First-principles data

1. NbTiC₂ (110) in #123, top layer NbTiC2, then NbTiC2: r2SCAN meta-GGA surface energy per unit area 1.57 J m-2
2. Ti₂ON (110) in #123, top layer Ti₂ON, then Ti₂ON: r2SCAN meta-GGA surface energy per unit area 1.18 J m-2
3. CaSr₂O₃ (10-11) in #164, top layer half a plane of Ca, then O: r2SCAN meta-GGA surface energy per unit area 1.03 J m-2
4. Ca2InN in Cmcm, (021) surface, ending in CaIn over N: r2SCAN meta-GGA surface energy per unit area 0.81 J m-2
5. NiTaS₅ (041) in #63, top layer S, then half a plane of Ni and S: r²SCAN+rVV10 surface energy per unit area 0.36 J m-2
6. tetragonal NbYO₄ (101) in #88, top layer YO, then O, O, Nb, O, O, Nb, O, O, YO and O: r2SCAN meta-GGA surface energy per unit area 1.24 J m-2
7. AlAu (110) in #11, top layer Al, then Al and 2 Au: r2SCAN meta-GGA surface energy per unit area 0.99 J m-2
8. MgAg₂SiS₄ (110) in #82, top layer half a plane of AgMg, then S: r2SCAN meta-GGA surface energy per unit area 0.62 J m-2